DFT results

Crystal; Space group; Case; Theory; Result; measured
AlAs3Sb2; I-4m2; -; PBE+D3(BJ); electronic density of states near the Fermi level (within about 0.2 eV) 0.302 states/eV per atom; -
Ge2NiRu; Pmc2_1; -; LAK; electronic density of states near the Fermi level (within about 0.2 eV) 0.233 states/eV per atom; -
CuGaO2; R3m; +0.5% uniaxial strain along [1-100]; GGA-PBEsol; "electronic density of states near the Fermi level (within about 0.2 eV) 0.356 states/eV per atom; average Fermi velocity 1.793 10⁵ m/s; elastic strain energy 0.022 meV atom⁻¹; longitudinal stress in uniaxial tension (+) or compression (−) 0.303 GPa"; -
Pt; -; -; WC; "electronic density of states near the Fermi level (within about 0.2 eV) 1.818 states/eV per atom; average Fermi velocity 4.238 10⁵ m/s; Hill shear modulus 64.60 GPa; VRH-averaged elastic modulus E 180.1 GPa; elastic stiffness constant C11 348.9 GPa; elastic stiffness constant C12 249.2 GPa"; shear modulus 61 GPa (polycrystal, 291 K, pure, cast), Young's modulus 168 GPa (isotropic), C11 346.7 GPa (cubic, single crystal), C12 250.7 GPa (cubic, single crystal)